DFT results

crystal & system & theory & remark & result \\
\hline
Ru(EtCp)2 adsorbed on fluorinated monoclinic HfO2(001), with 7.6 bridging F per nm² & coverage 0.95 per nm², intact & ωB97M-V//r2SCAN+rVV10 & not checked against measurements; one of several forms of this termination; the surface is metastable, as it has a lower form & binding energy to the surface (negative if bound) -1.10 eV \\
CH3CH2CH3 adsorbed on Rh(100) & - & RPBE//rev-vdW-DF2 & the same calculation in rev-vdW-DF2 missed its lab check & ΔE$_{ads}$ (negative for stable adsorption) 0.28 eV; ΔE$_{form}$ (ref. CH$_{4}$(g) and H$_{2}$(g)) 1.88 eV \\
SiH3CH3 adsorbed on Si-terminated IrSi(011) (axes b < a < c) precovered with 4.4 PF3 per nm² & 1.57 nm² cell & RPBE//rev-vdW-DF2 & the same calculation in rev-vdW-DF2 missed its lab check on clean surfaces & ΔE$_{ads}$ (negative for stable adsorption) 0.15 eV \\
SiI$_{3}$OCH$_{3}$(ads) on HfSi(210) (Si-term., b < c < a) & - & optB88-vdW//rev-vdW-DF2 & the same calculation in rev-vdW-DF2 missed its lab check; an adsorbate has partly split; some starts fell apart, so it may be short-lived & ΔE$_{ads}$ (negative for stable adsorption) -2.83 eV; formation energy with respect to gaseous CH$_{4}$, H$_{2}$O, SiH$_{4}$, HI and H$_{2}$ -4.72 eV \\
CH$_{3}$OH on CO/Mo(110) at a precoverage of 12.5 CO/nm² & 1.12 nm² cell & optB88-vdW//rev-vdW-DF2 & the same calculation in rev-vdW-DF2 missed its lab check on clean surfaces & ΔE$_{ads}$ (negative for stable adsorption) -0.41 eV; adsorption energy relative to that on the clean surface (positive = destabilized) 0.46 eV \\
CF$_{4}$ on Ir(100) & - & optB88-vdW//rev-vdW-DF2 & the same calculation in rev-vdW-DF2 missed its lab check & ΔE$_{ads}$ (negative for stable adsorption) -0.22 eV; ΔE$_{f}$ (vs. HF(g), CH$_{4}$(g), H$_{2}$(g)) 2.23 eV \\
MeOH adsorbed on bare Ge(111), with adatoms and rest atoms (2×2) & coverage 0.60 per nm², intact & HSE06-D3//r2SCAN+rVV10 & the same calculation in r2SCAN+rVV10 missed its lab check & binding energy to the surface (negative if bound) -0.42 eV \\
CoCl$_{2}$ adsorbed on (110)-oriented, Al/Co-terminated CoAl after prior adsorption of 6.6 Cl atoms per nm² & 0.91 nm² cell & rev-vdW-DF2 & this method missed its lab check on clean surfaces & ΔE$_{ads}$ (negative for stable adsorption) -2.02 eV \\